{"compound": "Zr5Sb3Se", "space_group": "P63/mcm, #193", "system": "structure optimized with r2SCAN", "method": "LAK + Boltzmann transport with a constant mean free path", "remark": "the same calculation in r2SCAN missed its lab check", "initial slope dρ_H/dB of the ordinary Hall resistivity for B ∥ a at 295 K (negative if electron-like) [×10⁻¹⁰ m³/C]": -2.08, "ordinary weak-field Hall coefficient at 295 K with the field along the c axis (negative for electron-like carriers) [×10⁻¹⁰ m³/C]": 7.02, "directionally averaged low-field Hall coefficient R0 at T = 295 K [×10⁻¹⁰ m³/C]": 0.957}
{"compound": "Li2Pt", "space_group": "P6/mmm, #191", "system": "structure optimized with r2SCAN", "method": "LAK + Boltzmann transport with a constant relaxation time", "remark": "the same calculation in r2SCAN missed its lab check on Hall coefficients for a constant mean free path; the lattice has imaginary phonons at 295 K in one or more functionals; a component's sign depends on the scattering that is assumed; so anisotropic that a polycrystal's value can lie far from the mean", "initial slope dρ_H/dB of the ordinary Hall resistivity for B ∥ a at 295 K (negative if electron-like) [×10⁻¹⁰ m³/C]": -1.40, "ordinary weak-field Hall coefficient at 295 K with the field along the c axis (negative for electron-like carriers) [×10⁻¹⁰ m³/C]": 0.896, "directionally averaged low-field Hall coefficient R0 at T = 295 K [×10⁻¹⁰ m³/C]": -0.631}
{"compound": "LaIr2Ge2", "space_group": "P4/nmm", "system": "r2SCAN structure", "method": "r2SCAN + Boltzmann transport with a constant mean free path", "remark": "this method missed its lab check; a component's sign depends on the scattering that is assumed; so anisotropic that a polycrystal's value can lie far from the mean", "initial slope dρ_H/dB of the ordinary Hall resistivity for B ∥ a at 295 K (negative if electron-like) [×10⁻¹⁰ m³/C]": 4.82, "ordinary weak-field Hall coefficient at 295 K with the field along the c axis (negative for electron-like carriers) [×10⁻¹⁰ m³/C]": 0.593, "directionally averaged low-field Hall coefficient R0 at T = 295 K [×10⁻¹⁰ m³/C]": 3.41}
{"compound": "LaMgSi2", "space_group": "I41/amd, #141", "system": "structure optimized with r2SCAN", "method": "r2SCAN + Boltzmann transport with a constant relaxation time", "remark": "this method missed its lab check on Hall coefficients for a constant mean free path; so anisotropic that a polycrystal's value can lie far from the mean", "initial slope dρ_H/dB of the ordinary Hall resistivity for B ∥ a at 295 K (negative if electron-like) [×10⁻¹⁰ m³/C]": -3.45, "ordinary weak-field Hall coefficient at 295 K with the field along the c axis (negative for electron-like carriers) [×10⁻¹⁰ m³/C]": -4.42, "directionally averaged low-field Hall coefficient R0 at T = 295 K [×10⁻¹⁰ m³/C]": -3.78}
{"compound": "B2 LuIr", "space_group": "Pm-3m", "system": "r2SCAN structure", "method": "HSE06 + Boltzmann transport with a constant mean free path", "remark": "the same calculation in r2SCAN missed its lab check; the mean Hall coefficient's sign depends on the scattering that is assumed", "295 K ordinary Hall coeff. (low field, − for electrons, + for holes) [×10⁻¹⁰ m³/C]": 2.27}
{"compound": "CaPdSi", "space_group": "P21/c, #14", "system": "r2SCAN-relaxed structure, b < a < c", "method": "LAK + Boltzmann transport with a constant mean free path", "remark": "the same calculation in r2SCAN missed its lab check; a component's sign depends on the scattering that is assumed", "directionally averaged low-field Hall coefficient R0 at T = 295 K [×10⁻¹⁰ m³/C]": 1.53}
{"compound": "Sc3RuC4", "space_group": "Immm", "system": "r2SCAN structure, axes a < b < c", "method": "LAK + Boltzmann transport with a constant mean free path", "remark": "the same calculation in r2SCAN missed its lab check; the lattice has imaginary phonons at 295 K in one or more functionals; the mean Hall coefficient's sign depends on the scattering that is assumed; so anisotropic that a polycrystal's value can lie far from the mean", "initial slope dρ_H/dB of the ordinary Hall resistivity for B ∥ a at 295 K (negative if electron-like) [×10⁻¹⁰ m³/C]": -1.86, "initial slope dρ_H/dB of the ordinary Hall resistivity for B ∥ b at 295 K (negative if electron-like) [×10⁻¹⁰ m³/C]": 0.983, "ordinary weak-field Hall coefficient at 295 K with the field along the c axis (negative for electron-like carriers) [×10⁻¹⁰ m³/C]": -0.225, "directionally averaged low-field Hall coefficient R0 at T = 295 K [×10⁻¹⁰ m³/C]": -0.367}
{"compound": "SrSn4", "space_group": "Cmcm, #63", "system": "DFT-r2SCAN optimised structure, a0 < c0 < b0", "method": "PBEsol + Boltzmann transport with a constant relaxation time", "remark": "the same calculation in r2SCAN missed its lab check on Hall coefficients for a constant mean free path", "initial slope dρ_H/dB of the ordinary Hall resistivity for B ∥ a at 295 K (negative if electron-like) [×10⁻¹⁰ m³/C]": -0.327, "initial slope dρ_H/dB of the ordinary Hall resistivity for B ∥ b at 295 K (negative if electron-like) [×10⁻¹⁰ m³/C]": 0.620, "ordinary weak-field Hall coefficient at 295 K with the field along the c axis (negative for electron-like carriers) [×10⁻¹⁰ m³/C]": -1.16, "directionally averaged low-field Hall coefficient R0 at T = 295 K [×10⁻¹⁰ m³/C]": -0.288}